Simulation summary

With r2SCAN+rVV10, we obtain for Hf3CN in R3m (partner: Cu(111)) a work of adhesion to Cu(111) (r2SCAN+rVV10) of 4.43 J/m² and a ratio of work of adhesion to work of cohesion for the interface with Cu(111) (DFT, r2SCAN+rVV10) of 1.19.

Calculations on Ta6C2N in #162 (partner: Cu(111)) with r2SCAN+rVV10 yield a work of adhesion to Cu(111) (r2SCAN+rVV10) of 4.56 J/m².

Calculations on Ta8CoSi3 in P4/mcc (partner: Cu(111)) with r2SCAN+rVV10 yield a work of adhesion to Cu(111) (r2SCAN+rVV10) of 4.60 J/m² and a ratio of work of adhesion to work of cohesion for the interface with Cu(111) (DFT, r2SCAN+rVV10) of 1.23.

Calculations on Hf3SiC2 in P63/mmc (partner: Cu(111)) with r2SCAN+rVV10 yield a work of adhesion to Cu(111) (r2SCAN+rVV10) of 1.64 J/m².

With r2SCAN+rVV10, we obtain for ZrTa2B6 in P6/mmm (partner: Cu(111), face: (0 0 1)) a work of adhesion to Cu(111) (r2SCAN+rVV10) of 4.54 J/m².

With r2SCAN+rVV10, we obtain for ordered Ir2ZnGa0.5Al0.5 in #123 a work of adhesion to Cu(111) (r2SCAN+rVV10) of 3.84 J/m².